Calculated properties

r2SCAN+rVV10 with HSE06 band edges predicts that a P atom occupying a Se lattice site (P_Se) in MgZnSe2 (space group P-4m2) (an ordered alloy, in the growth that favours it most, with chemical potentials relative to the elements of -0.38 eV for P and -1.48 eV for Se) (remark: not checked against measurements) has a formation energy (charge +2, Fermi level at VBM) of 1.17 eV, a formation energy (charge +1, Fermi level at VBM) of 1.36 eV, a formation energy (charge 0, Fermi level at VBM) of 1.52 eV, a formation energy (charge -1, Fermi level at VBM) of 2.58 eV and a formation energy (EF = Eg/2) of 1.11 eV.
LAK on r2SCAN geometries gives a Ga atom (neighbours O at 1.83, 1.85 and 1.96 Å; H at 1.59 Å; nearest metal Ga at 2.86 Å; 1.59 Å from the defect) at an O vacancy holding two H (charge +2; as one H on metal and a hydroxyl; the missing O was bonded to 1 In and 2 Ga; nearest metals Ga at 1.8 Å, In at 2.2 Å, Ga at 2.5 Å, Ga at 3.4 Å and Ga at 3.8 Å) in amorphous phase of In-Ga-Zn-O with 2:3:1 cation stoichiometry (remark: such values missed their lab check; a learned potential made the glass; the sign means little, as η is near 1) a nuclear quadrupole coupling constant C_Q of ⁷¹Ga of -23.6 MHz and an asymmetry parameter of the nuclear quadrupole interaction of 0.97.
r2SCAN+rVV10 predicts that the band of the Si-N stretch of N bonded to three Ga and Si (mixed with the symmetric Ga-N stretch of N bonded to three Ga and Si; one mode per cell) at the reacting site after the step SiMe3(NMe2) → SiMe3* + NMe2* on clean GaN(10-10) slab (1.0 nm² cell) (remark: the product may have lower forms) has an avg. bond length (stretching bonds) of 1.794 Å, a bond-projected interatomic force constant in Cartesian coordinates of 12.5 eV/Å² and a relative contribution of the named vibration to the band of 56 %.
RPBE//rev-vdW-DF2 predicts that the reaction CH3C* → CH3* + C* on Si-terminated HfSi(210) (axes b < c < a) (remark: not checked against measurements; the surface itself rearranges) has a ΔrE for separately adsorbed species of 1.19 eV.
RPBE//r2SCAN+rVV10 predicts that the reaction Zn(PMe3)* + PMe3(g) → Zn(PMe3)2* at the added Zn atom (originally bonded to 5 F) on ZnF2(110) + 1 ZnF2 unit (1.65 nm² cell) (remark: not checked against measurements; a state may be metastable) has a reaction energy of the ligand's uptake of -0.59 eV.
r2SCAN+rVV10 gives one N2 molecule in Al3O3N glass (remark: not checked against measurements; a learned potential made the glass; for the intact gas, which may also react with the glass) an E(host + gas) − E(host) − E(free gas) at the most stable site (median of 5 cells) of 1.76 eV and a median of the minimum-energy-site solution energies of 5 cells (ZPVE included, free gas as reference, negative means bound) of 1.82 eV.
transition-state theory with Eckart tunneling on ωB97M-V//ωB97X-D3(BJ) predicts that the gas-phase formation of SiHCl2OCH2CH3 and H2 from SiH2Cl2 and CH3CH2OH by protonolysis (remark: this method missed its lab check on rates) has a log10 of the per-collision reaction probability at 100 °C in the high-pressure limit of -19.8, a log10 of the per-collision reaction probability at 200 °C in the high-pressure limit of -17.0, a log10 of the per-collision reaction probability at 300 °C in the high-pressure limit of -15.0 and a log10 of the per-collision reaction probability at 400 °C in the high-pressure limit of -13.6.
harmonic transition-state theory on RPBE//rev-vdW-DF2 gives the surface reaction Si2Cl6(a) → SiCl2SiCl3(a) + Cl(a) on the Si termination of tetragonal MoSi2(112) in the presence of 6.5 preadsorbed Cl atoms per nm² (1.24 nm² cell) (remark: the saddle has no imaginary mode on a rigid slab; the surface itself rearranges; the layer rearranges into a higher form than its reference, and a lower one may exist; may include a further rebuilding of the surface; the barrier may be too low, as DFT didn't follow the whole path; may be too fast, as any rise to the separated fragments isn't counted) a log₁₀ of the reaction probability per gas-surface collision at 300 °C, without blocking by the layer of -28.9.